DFT results

C10H18O6 (#14) by r2SCAN+rVV10 shifted to the HSE06 gap => n(0) 1.62, electronic dielectric constant 2.64, n(589 nm) 1.64, long-wavelength Δn 0.027, optical anisotropy Δn (589 nm) 0.027, Abbe number Vd 78
LiGeSbTe3 (P3m1) by r2SCAN shifted to the HSE06 gap + SOC => n(0) 5.11, electronic dielectric constant 26.1, n(589 nm) 6.15, long-wavelength Δn 0.578, optical anisotropy Δn (589 nm) 1.628, threshold energy for direct absorption of 1 per micrometer 0.78 eV
Ba3Fe2PtO9 (P63mc) by r2SCAN+U shifted to the HSE06 gap => n(0) 3.08, electronic dielectric constant 9.48, n(589 nm) 2.45, long-wavelength Δn 0.213, optical anisotropy Δn (589 nm) 0.039, threshold energy for direct absorption of 1 per micrometer 0.95 eV
Rb2BaMgCl6 (#14) by r2SCAN+rVV10 shifted to the HSE06 gap => n(0) 1.64, electronic dielectric constant 2.68, n(589 nm) 1.66, long-wavelength Δn 0.002, optical anisotropy Δn (589 nm) 0.003, Abbe number Vd 48
AgBr2Cl6 (C2/c) by r2SCAN+rVV10 shifted to the HSE06 gap => n(0) 2.19, electronic dielectric constant 4.78, n(589 nm) 2.25, long-wavelength Δn 0.374, optical anisotropy Δn (589 nm) 0.397, threshold energy for direct absorption of 1 per micrometer 1.42 eV
RhPBr2 (#156) by r2SCAN+rVV10 shifted to the HSE06 gap => n(0) 2.78, electronic dielectric constant 7.70, n(589 nm) 3.08, long-wavelength Δn 0.039, optical anisotropy Δn (589 nm) 0.139, threshold energy for direct absorption of 1 per micrometer 2.71 eV
TlCdAsBr6 (#149) by r2SCAN+rVV10 shifted to the HSE06 gap => n(0) 2.24, electronic dielectric constant 5.02, n(589 nm) 2.40, long-wavelength Δn 0.014, optical anisotropy Δn (589 nm) 0.018, Abbe number Vd 9.5
Ba2MgNpS5 (#36) by r2SCAN+rVV10 shifted to the HSE06 gap => n(0) 2.27, electronic dielectric constant 5.14, n(589 nm) 2.39, long-wavelength Δn 0.127, optical anisotropy Δn (589 nm) 0.158, threshold energy for direct absorption of 1 per micrometer 2.65 eV
KSrBi (Pnma) by r2SCAN shifted to the HSE06 gap + SOC => n(0) 2.78, electronic dielectric constant 7.74, n(589 nm) 3.66, long-wavelength Δn 0.076, optical anisotropy Δn (589 nm) 0.039, threshold energy for direct absorption of 1 per micrometer 1.12 eV
CuFeF6 (#225) by r2SCAN+U shifted to the HSE06 gap => n(0) 1.86, electronic dielectric constant 3.47, n(589 nm) 2.06, Abbe number Vd 4.7, threshold energy for direct absorption of 1 per micrometer 3.17 eV, calculated absorption onset relative to the band gap 0.51 eV
Ga2TiF6 (#164) by r2SCAN+U+rVV10 shifted to the HSE06 gap => n(0) 2.00, electronic dielectric constant 4.00, n(589 nm) 2.14, long-wavelength Δn 0.278, optical anisotropy Δn (589 nm) 0.365, threshold energy for direct absorption of 1 per micrometer 1.37 eV
TmSeF (#62) by r2SCAN shifted to the HSE06 gap => n(0) 2.18, electronic dielectric constant 4.77, n(589 nm) 2.27, long-wavelength Δn 0.217, optical anisotropy Δn (589 nm) 0.257, Abbe number Vd 18
BaTmCo4O7 (P1) by r2SCAN+U shifted to the HSE06 gap => n(0) 2.07, electronic dielectric constant 4.30, n(589 nm) 2.31, long-wavelength Δn 0.047, optical anisotropy Δn (589 nm) 0.165, threshold energy for direct absorption of 1 per micrometer 2.01 eV
PbTmInCl6 (#163) by r2SCAN+rVV10 shifted to the HSE06 gap => n(0) 1.90, electronic dielectric constant 3.62, n(589 nm) 1.96, long-wavelength Δn 0.049, optical anisotropy Δn (589 nm) 0.053, Abbe number Vd 21
YWN3 (#6) by r2SCAN shifted to the HSE06 gap => n(0) 2.67, electronic dielectric constant 7.16, n(589 nm) 2.98, long-wavelength Δn 0.307, optical anisotropy Δn (589 nm) 0.448, threshold energy for direct absorption of 1 per micrometer 1.96 eV
Rb2PmYSe4 (P2/m) by r2SCAN+rVV10 shifted to the HSE06 gap => n(0) 2.27, electronic dielectric constant 5.14, n(589 nm) 2.42, long-wavelength Δn 0.111, optical anisotropy Δn (589 nm) 0.155, threshold energy for direct absorption of 1 per micrometer 3.30 eV